Compound, Symmetry, Case, Functional, Remark, Result
(101) Co6AlSi surface, P4/mmm, -, r2SCAN meta-GGA, -, work function 4.64 eV
GaO (gallium(II) oxide), Imm2, indium in an interstitial position, "the study of a defect (r²SCAN, against HSE06's band edges)", -, "defect's formation energy in mid-gap, under the growth that favours it 1.73 eV; interstitial's formation energy in mid-gap, from its element 1.73 eV"
In4As3P, Pmm2, -, "HSE06 with spin-orbit coupling where it matters, averaged at 300 K, over all directions", -, mean hole mass in HSE06 0.42 mₑ
CuZn2GaTe4, I-42m, -, r²SCAN+rVV10, no self-trapped carrier was found, hole self-trapping energy 0.00 eV
CuI3, P-1, -, r²SCAN+rVV10, -, net moment 0.00 μB/atom
ordered Mg0.5Zn0.5Te, Pmn21, -, r²SCAN+rVV10, -, volume 30.7 Å³/atom
Mg6Al7, R-3m, -, r2SCAN meta-GGA, -, root-mean-square Fermi velocity 9.18 10⁵ m/s; plasma frequency along a 7.01 eV; plasma frequency along b 7.01 eV; plasma frequency along c 5.35 eV
Nd3SbO7, Cmcm, -, HSE06 hybrid DFT, 4f levels left out, calculated band gap 4.60 eV
Au2TlBi2, C2/m, -, r2SCAN meta-GGA, -, density 12.19 g/cm³; energy above competing phases 4 meV/atom; cohesive energy 2.73 eV/atom; states at Fermi level 0.25 per eV per atom
chalcopyrite BeSnAs2, I-42d, -, r2SCAN meta-GGA, -, bulk modulus 68 GPa
(112) BaHo2FeS5 surface, I4/mcm, -, r2SCAN meta-GGA, 4f levels left out, ionization energy 4.88 eV
Sc11Ga20ReO48, F222, -, r2SCAN meta-GGA, -, shear modulus 88 GPa; Young's modulus 227 GPa